* clean TiN(100) surface, reaction [C4H9S]* + MoOCl4 → Cl* + [C4H9S]MoOCl3* at a full inhibitor layer of butanethiol (bound by BuSH → C4H9S* + ½ H2; 5.6 per nm²), less one molecule per cell,, 1.78 nm² cell: rev-vdW-DF2//r2SCAN+rVV10 (remark: not checked against measurements; the reference layer relaxed to a lower form; the top may be a constrained point on the way into the layer) transition-state level, with the zero of energy at the separated reactants -0.45 eV
* amorphous HfO2 with 6.7 OH per nm², reaction O-H* + Hf(NMe2)4 → O-Hf(NMe2)3* + HNMe2 (Hf(NMe2)4 = tetrakis(dimethylamido)hafnium) at a full inhibitor layer of trimethoxy(phenyl)silane (bound by SiPh(OMe)3 + H* → SiC8H11O2* + CH4O; 2.5 per nm²), 1.19 nm² cell: HSE06-D3(BJ)//r2SCAN+rVV10 (remark: not checked against measurements; from a constrained structure, not a true saddle; one patch of a glass that a learned potential made) transition-state level, with the zero of energy at the separated reactants 3.87 eV, ΔE‡ (from the adsorbed state) 4.75 eV, ΔE‡ shift of the TS level by the inhibitor (inhibited − uninhibited, best site on each) 5.93 eV
* W (110), bare, reaction MoCl5 → MoCl4* + Cl* at a full inhibitor layer of 2,2,6,6-tetramethyl-3,5-heptanedione (enol) (bound by Hthd → C11H19O2* + ½ H2; 1.3 per nm²), 1.48 nm² cell: r2SCAN+rVV10 (remark: not checked against measurements; from a constrained structure, not a true saddle) transition-state level, with the zero of energy at the separated reactants -4.11 eV, ΔE‡ shift of the TS level by the inhibitor (inhibited − uninhibited, best site on each) 2.65 eV
* Mo (110), bare, reaction Mo(NtBu)2(NMe2)2 → Mo(NtBu)(NMe2)2* + NtBu* (Mo(NtBu)2(NMe2)2 = bis(tert-butylimido)bis(dimethylamido)molybdenum) at a full inhibitor layer of bis(dimethylamino)dimethylsilane (bound by SiMe2(NMe2)2 → SiC6H17N2* + ½ H2; 2.0 per nm²), 1.54 nm² cell: r2SCAN+rVV10 (remark: not checked against measurements; from a constrained structure, not a true saddle; its electronic state is in doubt) transition-state level, with the zero of energy at the separated reactants 5.45 eV, ΔE‡ (from the adsorbed state) 6.21 eV, ΔE‡ shift of the TS level by the inhibitor (inhibited − uninhibited, best site on each) 10.27 eV
* amorphous Al2O3 with 7.2 OH/nm², reaction Mo(cht)(CO)3 → Mo(cht)(CO)2* + CO (Mo(cht)(CO)3 = tricarbonyl(cycloheptatriene)molybdenum) at a full inhibitor layer of ethanol (bound by EtOH + OH* → C2H5O* + H2O; 5.4 per nm²), 1.11 nm² cell: ωB97M-V//r2SCAN+rVV10 (remark: not checked against measurements; from a constrained structure, not a true saddle; one patch of a glass that a learned potential made; the slab has a lower form) transition-state level, with the zero of energy at the separated reactants 4.35 eV, ΔE‡ (from the adsorbed state) 5.12 eV, ΔE‡ shift of the TS level by the inhibitor (inhibited − uninhibited, best site on each) 4.17 eV
* amorphous SiO2 with 4.1 OH/nm², reaction O-H* + Ru(EtCp)(dmpd) → O-Ru(EtCp)* + Hdmpd (Ru(EtCp)(dmpd) = (2,4-dimethylpentadienyl)(ethylcyclopentadienyl)ruthenium) at a full inhibitor layer of acetic acid (bound by AcOH + OH* → C2H3O2* + H2O; 3.4 per nm²), less one molecule per cell,, 1.45 nm² cell: rev-vdW-DF2//r2SCAN+rVV10 (remark: not checked against measurements; one patch of a glass that a learned potential made; the slab has a lower form) transition-state level, with the zero of energy at the separated reactants 0.77 eV, ΔE‡ (from the adsorbed state) 1.48 eV, ΔE‡ shift of the TS level by the inhibitor (inhibited − uninhibited, best site on each) 1.27 eV, reaction energy from the separated reactants to the adsorbed products -0.27 eV, overall reaction energy, separated reactants to separated products 1.09 eV
* a-Si3N4 with an areal density of 4.3 per nm² for NH2 and 4.3 per nm² for NH, reaction N-H* + Ru(EtCp)2 → N-Ru(EtCp)* + EtCpH (Ru(EtCp)2 = bis(ethylcyclopentadienyl)ruthenium) at a full inhibitor layer of benzotriazole (bound by benzotriazole + NH2* → C6H4N3* + NH3; 3.4 per nm²), less one molecule per cell,, 1.16 nm² cell: HSE06-D3(BJ)//r2SCAN+rVV10 (remark: not checked against measurements; its edge-sharing tetrahedra may be unusually reactive; one patch of a glass that a learned potential made; the slab has a lower form) transition-state level, with the zero of energy at the separated reactants 2.06 eV, ΔE‡ (from the adsorbed state) 3.18 eV, ΔE‡ shift of the TS level by the inhibitor (inhibited − uninhibited, best site on each) 0.38 eV, reaction energy from the separated reactants to the adsorbed products 1.16 eV, overall reaction energy, separated reactants to separated products 1.86 eV
* SiBCN glass (H atomic fraction 8%, model stoichiometry Si28B24N54C8H10), reaction Si-C + NH3 → Si-NH2 + H-C of one molecule with one Si-C bond, at one 1.82 Å bond picked as typical, with the attacked Si bonded to 3 N and 1 C, and the leaving C to 2 B and 2 Si at angles of 104°, 111° and 119° to the bond: r2SCAN on r2SCAN+rVV10 geometries (remark: barely checked against measurements; the glass is a bond-switching model; other bonds change too; this glass's gap and easiest reactions may be those of defects; probably about 0.2 eV too low, to judge by coupled cluster on molecules) relative TS energy ΔE_TS (w.r.t. the gas-phase reactant and guest-free glass) 9.27 eV, barrier to reaction from the molecule's energetically most favourable state beside the bond 0.65 eV
* amorphous SiO2 with one OH group to six Si (modelled as Si36O75H6), reaction Si-O + H2O → Si-OH + H-O of one molecule with one Si-O bond, at one 1.62 Å bond picked as typical, with the attacked Si bonded to 4 O, and the leaving O to 2 Si at an angle of 131° to the bond: r2SCAN on r2SCAN+rVV10 geometries (remark: barely checked against measurements; the glass is a bond-switching model; probably about 0.2 eV too low, to judge by coupled cluster on molecules) relative TS energy ΔE_TS (w.r.t. the gas-phase reactant and guest-free glass) 1.38 eV, barrier to reaction from the molecule's energetically most favourable state beside the bond 1.48 eV
* Ru (0001), bare, reaction Ru(EtCp)(dmpd) → C14H19Ru* + H* (by C-H scission; Ru(EtCp)(dmpd) = (2,4-dimethylpentadienyl)(ethylcyclopentadienyl)ruthenium) at a full inhibitor layer of bis(dimethylamino)dimethylsilane (bound by SiMe2(NMe2)2 → SiC6H17N2* + ½ H2; 1.9 per nm²), 1.57 nm² cell: r2SCAN+rVV10 (remark: not checked against measurements; an unconfirmed saddle; the inhibitors move aside, over an unknown barrier) transition-state level, with the zero of energy at the separated reactants 0.31 eV, ΔE‡ (from the adsorbed state) 1.13 eV, ΔE‡ shift of the TS level by the inhibitor (inhibited − uninhibited, best site on each) 1.96 eV
* Cu2O(100) with a bridging OH density of 5.6 nm⁻², as a model of the native oxide on Cu, reaction Hf(NMe2)4 → Hf(NMe2)3* + NMe2* (Hf(NMe2)4 = tetrakis(dimethylamido)hafnium) at a full inhibitor layer of bis(dimethylamino)dimethylsilane (bound by SiMe2(NMe2)2 + H* → SiC4H12N* + C2H7N; 1.4 per nm²), 1.43 nm² cell: optB88-vdW//r2SCAN+rVV10 (remark: not checked against measurements; from a constrained structure, not a true saddle) transition-state level, with the zero of energy at the separated reactants 0.95 eV, ΔE‡ (from the adsorbed state) 2.08 eV
* hydroxylated m-ZrO2(-111) surface (4.5 bridging OH/nm²), reaction O-H* + Ru(tmm)(CO)3 → O-Ru(CO)3(tmm·H)* (Ru(tmm)(CO)3 = tricarbonyl(trimethylenemethane)ruthenium) at a full inhibitor layer of (dimethylamino)trimethylsilane (bound by SiMe3(NMe2) + H* → SiC3H9* + C2H7N; 3.0 per nm²), less one molecule per cell,, 1.33 nm² cell: rev-vdW-DF2//r2SCAN+rVV10 (remark: not checked against measurements) transition-state level, with the zero of energy at the separated reactants 0.71 eV, ΔE‡ (from the adsorbed state) 1.38 eV, ΔE‡ shift of the TS level by the inhibitor (inhibited − uninhibited, best site on each) 0.32 eV, reaction energy from the separated reactants to the adsorbed products 0.27 eV
* Cu (111), bare, reaction Ru(EtCp)2 → C14H17Ru* + H* (by C-H scission; Ru(EtCp)2 = bis(ethylcyclopentadienyl)ruthenium) at a full inhibitor layer of diethyl sulfide (bound by Et2S → C4H9S* + ½ H2; 2.7 per nm²), 1.48 nm² cell: rev-vdW-DF2//r2SCAN+rVV10 (remark: not checked against measurements; an unconfirmed saddle; the inhibitors move aside, over an unknown barrier) transition-state level, with the zero of energy at the separated reactants 1.25 eV, ΔE‡ (from the adsorbed state) 1.84 eV, ΔE‡ shift of the TS level by the inhibitor (inhibited − uninhibited, best site on each) 0.91 eV
* hydrogenated amorphous silicon carbide (SiC:H) with 42% H (modelled as Si40C44H60), reaction Si-Si + H2O → Si-OH + H-Si of one molecule with one Si-Si bond, mean over 3 typical bonds: rev-vdW-DF2 on r2SCAN+rVV10 geometries (remark: barely checked against measurements; the glass is a bond-switching model; probably about 0.2 eV too low, to judge by coupled cluster on molecules; many such bonds gave no path) relative TS energy ΔE_TS (w.r.t. the gas-phase reactant and guest-free glass) 2.52 eV, barrier to reaction from the molecule's energetically most favourable state beside the bond 2.70 eV
* amorphous Ta2O5 with 4.7 OH/nm², reaction [C4H9O3P]H* + Hf(NMe2)4 → [C4H9O3P]Hf(NMe2)3* + HNMe2 (Hf(NMe2)4 = tetrakis(dimethylamido)hafnium) at a full inhibitor layer of butylphosphonic acid (bound by BuPO3H2 + OH* → PC4H10O3* + H2O; 4.7 per nm²), 1.27 nm² cell: HSE06-D3(BJ)//r2SCAN+rVV10 (remark: not checked against measurements; an unconfirmed saddle; one patch of a glass that a learned potential made; the slab has a lower form) transition-state level, with the zero of energy at the separated reactants 0.44 eV, ΔE‡ (from the adsorbed state) 1.16 eV